Computed values

Task: estimate the DFT-r2SCAN result for an O atom (bonded to 2 Ga and 1 Zn; 3.03 Å from the defect) at an O vacancy holding two H (charge +2; as one H on metal and a hydroxyl; the missing O was bonded to 3 Ga; nearest metals Ga at 1.6 Å, Ga at 2.0 Å, Ga at 2.3 Å, Zn at 3.1 Å and Ga at 3.2 Å) in Ga-Zn-O in the amorphous phase (Ga:Zn at. ratio 2:1) (remark: not checked against measurements; a learned potential made the glass; without the cell's charged background, about 0.2 eV higher per unit of positive charge; with the core hole its sign may differ).
Answer: O 1s XPS binding energy shift (initial-state approximation) referenced to the mean of all O sites in the defect-free film -0.24 eV and ΔEB(O 1s, initial state) with respect to the same site in the defect-free cell 0.18 eV